A Sb_{Cd} center (site 2 of 4) in ordered CdSe₀.₇₅Te₀.₂₅ in P3m1, No. 156 (site fraction 1/16) was studied in r2SCAN meta-GGA (remark: doubtful: the moment doesn't fit the electron count, so bands are partly filled on this k-mesh), where its net spin magnetisation per cell equals 0.784 μ_B and its maximum site-projected spin moment equals 0.221 μ_B.
A V_{Ni}⁰ center in nickel monoxide (NiO) in R-3m, No. 166 (28-atom host supercell) was studied in LAK, where its net spin magnetisation per cell equals 0.000 μ_B and its maximum site-projected spin moment equals 1.616 μ_B.
C substituting for P in Li4PH in C2/c (1 in 4) was studied in DFT (PBEsol), where its net spin magnetisation per cell equals 0.999 μ_B and its maximum site-projected spin moment equals 0.314 μ_B.
Within DFT (PBEsol), a Cu_{Se}⁰ center in α-copper indium selenide (32-atom host supercell) (remark: doubtful) is found to have a net spin magnetisation per cell of 0.442 μ_B and a maximum site-projected spin moment of 0.038 μ_B.
An Al_{Si} center (site 1 of 2) in TiSiC₂ in P3m1, No. 156 (site fraction 1/8) was studied in WC (remark: doubtful), where its net spin magnetisation per cell equals 0.431 μ_B and its maximum site-projected spin moment equals 0.048 μ_B.
A Nᵢ⁰ center in Al₂GaInN₄ in P-42m, No. 111 (32-atom host supercell) was studied in AM05, where its net spin magnetisation per cell equals 1 μ_B and its maximum site-projected spin moment equals 0.409 μ_B.
Within PBE+D3(BJ), a V_{Cl}⁰ center (2-fold site) in hafnium(IV) chloride (HfCl₄) in P-1, No. 2 (30-atom host supercell) is found to have a net spin magnetisation per cell of 1.002 μ_B and a maximum site-projected spin moment of 0.299 μ_B.
A V_{Zn}⁰ center in HfZn₂O₄ in Fd-3m, No. 227 (28-atom host supercell) was studied in DFT (PBE), where its net spin magnetisation per cell equals 1.998 μ_B and its maximum site-projected spin moment equals 0.147 μ_B.
Within DFT (PBE), a Se_{Pb}⁰ center in rock-salt lead(II) selenide in Fm-3m, No. 225 (32-atom host supercell) is found to have a net spin magnetisation per cell of 0.004 μ_B and a maximum site-projected spin moment of 0.001 μ_B.
Within DFT (PBE), a V_{Si}⁰ center in zinc silicon nitride (ZnSiN₂) in P3m1, No. 156 (36-atom host supercell) (remark: doubtful: the moment doesn't fit the electron count, so bands are partly filled on this k-mesh) is found to have a net spin magnetisation per cell of 2.222 μ_B and a maximum site-projected spin moment of 0.674 μ_B.
A Ni_{Cu} center (site 1 of 2) in GaInCu₂Se₄ in I-4, No. 82 (site fraction 1/8) was studied in DFT (PBEsol), where its net spin magnetisation per cell equals 1.074 μ_B and its maximum site-projected spin moment equals 0.637 μ_B.
Within DFT (PBEsol), a Cd_{S}⁰ center in ZnCdSSe in P3m1, No. 156 (36-atom host supercell) (remark: doubtful) is found to have a net spin magnetisation per cell of 0.249 μ_B and a maximum site-projected spin moment of 0.015 μ_B.
Within DFT (PBE), a Fe_{Co} center in calcite-type cobalt(II) carbonate (site fraction 1/8) (remark: doubtful: the moment doesn't fit the electron count, so bands are partly filled on this k-mesh) is found to have a net spin magnetisation per cell of 1.302 μ_B and a maximum site-projected spin moment of 3.698 μ_B.
A V_{N}⁰ center (site 7 of 8) in ordered Si₀.₅Ge₂.₅N₄ in Pm, No. 6 (28-atom host supercell) was studied in DFT-LDA (remark: doubtful), where its net spin magnetisation per cell equals 0.122 μ_B and its maximum site-projected spin moment equals 0.036 μ_B.
Within RPBE, a V_{C}⁰ center (site 2 of 2) in graphite (carbon) in P6₃/mmc, No. 194 (36-atom host supercell) (remark: doubtful: the moment doesn't fit the electron count, so bands are partly filled on this k-mesh) is found to have a net spin magnetisation per cell of 0.864 μ_B and a maximum site-projected spin moment of 0.096 μ_B.
Within DFT (PBEsol), a Sb_{Se} center in Mg₆S₅Se in P3m1, No. 156 (site fraction 1/4) (remark: doubtful: the moment doesn't fit the electron count, so bands are partly filled on this k-mesh) is found to have a net spin magnetisation per cell of 0.778 μ_B and a maximum site-projected spin moment of 0.217 μ_B.